a-SiO2 terminated by OH at an areal density of 4.1 nm⁻², band of the Si-O stretch of OH bonded to Si (one mode per cell) at the reacting site after the step O-H* + SiMe3Cl → O-SiMe2Cl* + CH4, cell area 1.5 nm²; rev-vdW-DF2 (remark: not checked against measurements; one small patch, and a learned potential made the glass; the product may have lower forms; less sure, as it couples to atoms that were held); out-of-plane IR intensity per cell: 41 km/mol